Simulation summary

Q: What does rev-vdW-DF2 give for gaseous Al2(tmeda)(Me)6 (from the crystal with space group P21/c, 2 formula units per primitive cell)?
A: The harmonic wavenumber of the lowest-frequency vibrational mode is 12 cm^-1.